First-principles data

Compound; System; Theory; Remark; Result
initially clean β-Si3N4(10-10) with 13.6 H/nm² adsorbed; reaction H(g) → H(surface), 1.32 nm² surface cell; RPBE//r2SCAN+rVV10; "not checked against measurements; a rebuilt layer, which a real surface needn't reach"; mean energy change of the reaction on going from zero to this coverage -3.12 eV
initially clean rutile GeO2(110) with 2.8 adsorbed HCl molecules per nm²; reaction HCl(g) → HCl(surface, split or whole), 1.07 nm² surface cell; HSE06//r2SCAN+rVV10; "not checked against measurements; sensitive to the slab's thickness"; "mean energy change of the reaction on going from zero to this coverage -1.46 eV; average ΔE of reaction over the coverage range from 1.9 per nm² to the present coverage -1.36 eV"
initially unpassivated gold (111) surface with chlorine adsorbed to an areal density of 13.7 atoms/nm²; reaction Cl(g) → Cl(surface), 0.87 nm² surface cell; r2SCAN+rVV10; "this method missed its lab check; a rebuilt layer, which a real surface needn't reach"; mean energy change of the reaction on going from zero to this coverage -2.20 eV
OH/H-terminated Ge(100)-(2×1), one OH and one H per dimer with the OH all on one side of the row, with 0.8 OH per nm² replaced by F; reaction OH(surface) + 1/2 F2(g) → F(surface) + 1/2 O2(g) + 1/2 H2(g), 1.28 nm² surface cell; RPBE//r2SCAN+rVV10; r2SCAN+rVV10 missed its lab check on metals; mean energy change of the reaction on going from zero to this coverage -0.67 eV
rearranged form of bare monoclinic ZrO2(001), after replacing 0.9 O per nm² by 2 F each; reaction O(surface) + F2(g) → 2 F(surface) + 1/2 O2(g), 1.07 nm² cell; HSE06//r2SCAN+rVV10; "not checked against measurements; a rebuilt layer, which a real surface needn't reach"; mean energy change of the reaction on going from zero to this coverage -5.90 eV
GaN(10-10) whose top Ga and N atoms each bear one F and one H respectively, after adsorbing 4.1 HF per nm²; reaction HF(g) → HF(surface, split or whole), 0.99 nm² surface cell; r2SCAN+rVV10; "not checked against measurements; a rebuilt layer, which a real surface needn't reach"; "mean energy change of the reaction on going from zero to this coverage -0.78 eV; average ΔE of reaction over the coverage range from 2.0 per nm² to the present coverage -0.93 eV"
tetragonal SrTiO3(001) (TiO2 termination), clean at the outset, after O→Cl exchange of 0.8 O per nm² with 2 Cl per O removed; reaction O(surface) + 2 HCl(g) → 2 Cl(surface) + H2O(g), 1.21 nm² surface cell; r2SCAN+rVV10; not checked against measurements; mean energy change of the reaction on going from zero to this coverage -2.10 eV
4H-SiC(11-20) with 14.9 S per nm² adsorbed onto the initially bare surface; reaction 1/2 S2(g) → S(surface), 1.07 nm² surface cell; r2SCAN+rVV10; "this method missed its lab check on metals; a rebuilt layer, which a real surface needn't reach"; "mean energy change of the reaction on going from zero to this coverage -1.41 eV; average ΔE of reaction over the coverage range from 7.5 per nm² to the present coverage -0.63 eV"
2×1 dimer-reconstructed (100) face of Si0.5Ge0.5, with one Cl bonded to each dimer atom, once it has adsorbed 6.5 × 10¹⁴ O cm⁻²; reaction 1/2 O2(g) → O(surface), 1.23 nm² surface cell; RPBE//r2SCAN+rVV10; "r2SCAN+rVV10 missed its lab check on metals; a rebuilt layer, which a real surface needn't reach; one random arrangement of the alloy"; "mean energy change of the reaction on going from zero to this coverage -3.57 eV; average ΔE of reaction over the coverage range from 3.3 per nm² to the present coverage -4.04 eV"
Br-adsorbed InP(110) (θ = 4.1 Br/nm², initially adsorbate-free surface); reaction Br(g) → Br(surface), 1.47 nm² surface cell; RPBE//r2SCAN+rVV10; "r2SCAN+rVV10 missed its lab check on metals; a rebuilt layer, which a real surface needn't reach"; mean energy change of the reaction on going from zero to this coverage -2.42 eV
(0001) surface of α-quartz SiO2 at 9.7 F nm⁻², after substitution of 2.8 O nm⁻² by 2 F apiece; reaction O(surface) + 2 HF(g) → 2 F(surface) + H2O(g), 1.44 nm² surface cell; RPBE//r2SCAN+rVV10; not checked against measurements; "mean energy change of the reaction on going from zero to this coverage -0.67 eV; average ΔE of reaction over the coverage range from 2.1 per nm² to the present coverage -0.73 eV"
initially unpassivated silver (111) surface with sulfur adsorbed to an areal density of 1.2 atoms/nm²; reaction H2S(g) → S(surface) + H2(g), 0.86 nm² surface cell; rev-vdW-DF2//r2SCAN+rVV10; r2SCAN+rVV10 missed its lab check; mean energy change of the reaction on going from zero to this coverage -0.49 eV
initially unpassivated ruthenium (10-10) surface with sulfur adsorbed to an areal density of 4.4 atoms/nm²; reaction H2S(g) → S(surface) + H2(g), 0.92 nm² surface cell; r2SCAN+rVV10; "this method missed its lab check; r2SCAN+rVV10's magnetism here may be an artefact"; mean energy change of the reaction on going from zero to this coverage -2.91 eV
(111)-oriented bixbyite Y2O3 with 3.1 oxygen atoms per nm² of its clean surface exchanged for bromine at 2 Br per O; reaction O(surface) + Br2(g) → 2 Br(surface) + 1/2 O2(g), 1.94 nm² surface cell; HSE06//r2SCAN+rVV10; "not checked against measurements; a rebuilt layer, which a real surface needn't reach"; mean energy change of the reaction on going from zero to this coverage -1.33 eV
rearranged form of amorphous InGaZnO4 with OH, after adsorbing 6.9 HCl per nm²; reaction HCl(g) → HCl(surface, split or whole), 1.16 nm² cell; HSE06//r2SCAN+rVV10; "not checked against measurements; a rebuilt layer, which a real surface needn't reach; one patch of a glass that a learned potential made"; "mean energy change of the reaction on going from zero to this coverage -1.24 eV; average ΔE of reaction over the coverage range from 5.2 per nm² to the present coverage -0.95 eV"
initially unpassivated tungsten (110) surface with nitrogen adsorbed to an areal density of 7.1 atoms/nm²; reaction NH3(g) → N(surface) + 3/2 H2(g), 0.85 nm² surface cell; r2SCAN+rVV10; this method missed its lab check; mean energy change of the reaction on going from zero to this coverage -1.03 eV
initially unpassivated rhodium (111) surface with chlorine adsorbed to an areal density of 4.0 atoms/nm²; reaction HCl(g) → Cl(surface) + 1/2 H2(g), 0.75 nm² surface cell; rev-vdW-DF2//r2SCAN+rVV10; "r2SCAN+rVV10 missed its lab check; r2SCAN+rVV10's magnetism here may be an artefact"; mean energy change of the reaction on going from zero to this coverage -1.28 eV
F-adsorbed GaAs(110) (θ = 22.2 F/nm², initially adsorbate-free surface); reaction HF(g) → F(surface) + 1/2 H2(g), 1.35 nm² surface cell; HSE06//r2SCAN+rVV10; "r2SCAN+rVV10 missed its lab check on metals; a rebuilt layer, which a real surface needn't reach"; mean energy change of the reaction on going from zero to this coverage -0.31 eV
(1-102) surface of α-Al2O3 with 6.6 HF per nm² adsorbed on the clean surface; reaction HF(g) → HF(surface, split or whole), 1.22 nm² surface cell; r2SCAN+rVV10; not checked against measurements; "mean energy change of the reaction on going from zero to this coverage -2.25 eV; average ΔE of reaction over the coverage range from 4.1 per nm² to the present coverage -2.15 eV"
initially bare Si(111), with adatoms and rest atoms (2×2), after adsorbing 11.7 F per nm²; reaction 1/2 F2(g) → F(surface), 1.53 nm² cell; r2SCAN+rVV10; "this method missed its lab check on metals; a rebuilt layer, which a real surface needn't reach"; "mean energy change of the reaction on going from zero to this coverage -4.69 eV; average ΔE of reaction over the coverage range from 10.4 per nm² to the present coverage -4.59 eV"
N-adsorbed NiSi(010) (14.2 atoms/nm² on the bare surface, Pnma setting with b shortest); reaction NH3(g) → N(surface) + 3/2 H2(g), 1.13 nm² surface cell; RPBE//r2SCAN+rVV10; "not checked against measurements; a rebuilt layer, which a real surface needn't reach; the starting surface has a lower form"; mean energy change of the reaction on going from zero to this coverage 0.50 eV
diamond(100)-(2×1), with one H on each dimer atom, after adsorbing 7.9 O per nm²; reaction O(g) → O(surface), 1.01 nm² surface cell; r2SCAN+rVV10; this method missed its lab check on metals; mean energy change of the reaction on going from zero to this coverage -4.70 eV
rearranged form of bare C54-TiSi2(001), after adsorbing 3.8 O per nm²; reaction H2O(g) → O(surface) + H2(g), 1.57 nm² cell; r2SCAN+rVV10; "not checked against measurements; a rebuilt layer, which a real surface needn't reach"; mean energy change of the reaction on going from zero to this coverage -1.76 eV
initially bare Al(100), after adsorbing 12.6 Br per nm²; reaction 1/2 Br2(g) → Br(surface), 1.27 nm² cell; r2SCAN+rVV10; "this method missed its lab check; a rebuilt layer, which a real surface needn't reach"; "mean energy change of the reaction on going from zero to this coverage -1.95 eV; average ΔE of reaction over the coverage range from 9.4 per nm² to the present coverage -1.84 eV"
initially unpassivated cobalt (0001) surface with hydrogen adsorbed to an areal density of 19.0 atoms/nm²; reaction 1/2 H2(g) → H(surface), 0.63 nm² surface cell; rev-vdW-DF2//r2SCAN+rVV10; "r2SCAN+rVV10 missed its lab check; its electronic state is in doubt"; "mean energy change of the reaction on going from zero to this coverage -0.46 eV; average ΔE of reaction over the coverage range from 14.3 per nm² to the present coverage -0.39 eV"
AlN(10-10), with one NH2 on each top Al and one H on each top N, after replacing 2.2 NH2 per nm² by Br; reaction NH2(surface) + 1/2 Br2(g) → Br(surface) + 1/2 N2(g) + H2(g), 0.93 nm² cell; r2SCAN+rVV10; not checked against measurements; mean energy change of the reaction on going from zero to this coverage -0.47 eV
initially unpassivated molybdenum (211) surface with nitrogen adsorbed to an areal density of 1.0 atoms/nm²; reaction N(g) → N(surface), 0.97 nm² surface cell; RPBE//r2SCAN+rVV10; "r2SCAN+rVV10 missed its lab check; r2SCAN+rVV10's magnetism here may be an artefact"; mean energy change of the reaction on going from zero to this coverage -6.08 eV
initially bare Cu2O(111), after replacing 4.8 O per nm² by 2 Cl each; reaction O(surface) + Cl2(g) → 2 Cl(surface) + 1/2 O2(g), 1.24 nm² surface cell; r2SCAN+rVV10; "not checked against measurements; a rebuilt layer, which a real surface needn't reach"; mean energy change of the reaction on going from zero to this coverage -1.77 eV
initially unpassivated iridium (100) surface with nitrogen adsorbed to an areal density of 3.4 atoms/nm²; reaction NH3(g) → N(surface) + 3/2 H2(g), 1.18 nm² surface cell; RPBE//r2SCAN+rVV10; "r2SCAN+rVV10 missed its lab check; a rebuilt layer, which a real surface needn't reach"; mean energy change of the reaction on going from zero to this coverage 0.90 eV
clean (100) surface of cubic TaN after uptake of 15.6 O atoms/nm²; reaction H2O(g) → O(surface) + H2(g), 0.77 nm² surface cell; r2SCAN+rVV10; "not checked against measurements; a rebuilt layer, which a real surface needn't reach; r2SCAN+rVV10's magnetism here may be an artefact; the slab may be too thin; the starting surface has a lower form"; mean energy change of the reaction on going from zero to this coverage -1.89 eV